Calculated properties

WSSe, 2D sheet, +3% in-plane uniaxial strain perpendicular to the shortest lattice vector, other dimensions fixed by RPBE => calculated VBM–CBM gap 1.56 eV
indium monosulfide, 2D sheet, uniaxial ΔL/L_0 = -0.75% along the in-plane direction orthogonal to a shortest lattice vector by HSE06@PBE => calculated VBM–CBM gap 2.86 eV